Simulation summary

compound  space group  system  theory  lowest zone-center optical phonon frequency (negative if imaginary) [1/cm]
lithium oxide (Li₂O)  Fm3̄m, No. 225  +2% (111) biaxial strain, out-of-plane dimension fixed  PET-MAD-S 1.6 (machine-learned potential)  419.1
Nb₃VC₂N₂  Cm, No. 8  -  PET-OMat-S (machine-learned potential)  170.4